First-principles data

* Ba2SrSn3O9 [P-3m1]: rigid-ion Morse (force field) mean atomic volume 13.9 A^3/atom
* ordered Hf0.5Ti0.5Si [P21/m]: PET-OMAD-S (machine-learned potential) mean atomic volume 15.7 A^3/atom
* ordered Ge0.5Si0.5O2 [I-4]: GGA-PBE mean atomic volume 15.7 A^3/atom
* NaBiS2 [R-3m]: r²SCAN mean atomic volume 23.9 A^3/atom
* rock-salt ScC [Fm-3m]: GGA-PBE mean atomic volume 12.8 A^3/atom
* ordered Ta0.5Nb0.5Tc [Fm-3m]: SevenNet-0 (machine-learned potential) mean atomic volume 16.3 A^3/atom
* CoNiSi4 [C2/m]: MACE-MPA-0 (machine-learned potential) mean atomic volume 13.1 A^3/atom
* Pd4S [P-421c]: MACE-MPA-0 (machine-learned potential) mean atomic volume 15.0 A^3/atom